| Formula | Symmetry | Case | Theory | Remark | Result |
|---|---|---|---|---|---|
| SrTi₃O₇ | P2₁/m | ε_[100] = +2%, uniaxial | r²SCAN | - | maximum distance from O to its first-shell neighbors 2.417 angstrom; avg. transverse strain εT -0.534 % |
| Ag₂AlBO₄ | I4̄ | - | PBEsol+D3(BJ) | doubtful: it includes the strain energy of another functional's geometry | ΔHf -1.71 eV/atom |
| Ti₄CoHg₃ | P4/mmm | - | HSE06 | - | mean density of states in a window of roughly ±0.2 eV centred on EF 0.362 states/eV per atom; spin polarization near EF 37.86 %; maximum local spin moment 1.852 μ_B |
| NbCrW₄CN₅ | Pm | - | HSE06 | - | magnetization M 0.21 Bohr magnetons per atom |
| Hf2VW3 | P4/mmm | - | PBEsol | - | mean density of states in a window of roughly ±0.2 eV centred on EF 1.292 states/eV per atom; Voigt–Reuss–Hill shear modulus 50.06 GPa; Hill Young's modulus EH 138.7 GPa; C11 274.3 GPa; C12 173.1 GPa; C13 161.7 GPa |
| Cs₂ScCl₅ | P4/mmm | - | r²SCAN | - | calculated minimum direct band gap 4.008 eV |
| Cs6H4ClF | C2/m | - | DSH | - | calculated minimum direct band gap 5.667 eV |
| SbGaSeTe₂ | R3m | at 1 GPa | vdW-DF-C09 | - | V/N 27.0 Å3/atom |